DFT results

DFT-r2SCAN run on Mn2Ag in I4/mmm, No. 139 finished: average volume per atom = 15.7 Å^3/atom
DFT-HSE06 run on Pd3Sc2S6 in Im-3m, No. 229 finished: calculated Eg^dir = 2.50 eV
r2SCAN+U run on La2TbTiO6 in Pmc21, No. 26 (remark: 4f moments left out) finished: magnetic moment = 0.00 μB per atom
r2SCAN+U run on Cu2Co5O8 in P2/m finished: max. atomic moment = 2.62 Bohr magnetons, saturation magnetization = 0.00 T, magnetic energy difference ΔE = E_other − EFM (lowest-energy other order) = -274 meV per magnetic atom
DFT-r2SCAN run on Ba3SiSe5(10-12) surface in P63mc, No. 186 (remark: perhaps lowered by a distortion) finished: surface energy γ = 0.42 J m⁻²
PET-MAD, harmonic, on a structure that the potential relaxed and DFT didn't run on MgSi3 in P21/m, No. 11 finished: lowest Γ-point optical phonon frequency from a machine-learned potential (negative if imaginary) = 26 cm-1, MLIP highest zone-center phonon frequency without the non-analytical correction = 513 cm-1, lowest cell-doubling zone-boundary phonon frequency (MLIP, imaginary modes shown as negative) = 14 cm-1, frequency of the most unstable phonon mode with a machine-learned interatomic potential (negative, or 0 if all modes are stable) = 0 cm-1, MLIP maximum phonon frequency = 513 cm-1, mean phonon frequency ⟨ω⟩ (MLIP) = 294 cm-1
DFT-HSE06 run on Li5MgSbTe2 in P-3m1 finished: calculated bandgap energy = 2.01 eV
r2SCAN+rVV10 run on CuNi4Se5 in Cmcm, No. 63 finished: E_f = -0.30 eV atom⁻¹
r2SCAN+rVV10 run on BeSnBi2 in P4/nmm, No. 129 finished: average volume per atom = 26.8 Å^3/atom
DFT-r2SCAN run on BaAgZnO3 in P21/c finished: magnetic moment = 0.00 μB per atom
r2SCAN+U run on SrTiO2 in C2/m finished: calculated bandgap energy = 0.00 eV
r2SCAN+rVV10 run on rock-salt LiCl finished: magnetic moment = 0.00 μB per atom
DFT-r2SCAN run on Sc2NiCu in P21/m, No. 11 finished: magnetic moment = 0.00 μB per atom
DFT-r2SCAN run on Cs3Mn3InAsF9 in P-421m finished: max. atomic moment = 4.28 Bohr magnetons, saturation magnetization = 0.00 T, magnetic energy difference ΔE = E_other − EFM (lowest-energy other order) = -28 meV per magnetic atom
the RPA on the volume (on r2SCAN's orbitals) run on K3Ni3GeTa3O17 in P3m1, No. 156 finished: V0 (RPA) = 11.03 Å^3/atom
DFT-r2SCAN run on TiTa3C in P21/m, No. 11 finished: E_f = -0.40 eV atom⁻¹
r2SCAN+rVV10 run on Ge2WO5 in Cc finished: magnetic moment = 0.00 μB per atom
DFT-PBEsol run on ZrNb3Mn4Sb4 in P-43m, (210) surface finished: surface energy γ = 1.81 J m⁻²
DFT-r2SCAN run on ScAl3O6(2-1-13) surface in R3, No. 146 finished: surface energy γ = 1.87 J m⁻²
DFT-r2SCAN run on Sc4N in R-3m, No. 166 (remark: the magnetic order is undecided) finished: max. atomic moment = 0.45 Bohr magnetons, saturation magnetization = 0.23 T, unsigned degree of spin polarisation at EF = 15 %, magnetic energy difference ΔE = E_other − EFM (lowest-energy other order) = 1 meV per magnetic atom
r2SCAN+U run on MnTa2O6 in P42/mnm, No. 136 finished: max. atomic moment = 4.20 Bohr magnetons, saturation magnetization = 0.00 T, magnetic energy difference ΔE = E_other − EFM (lowest-energy other order) = -5 meV per magnetic atom
r2SCAN+rVV10 run on La2HfO4 in C2/m finished: average volume per atom = 17.5 Å^3/atom
r2SCAN+rVV10 run on Co2Sb2Se5 in Pmn21, No. 31 finished: average volume per atom = 20.4 Å^3/atom
DFT-r2SCAN run on CaIrTe3 in Cmcm, no spin finished: E_f = -0.76 eV atom⁻¹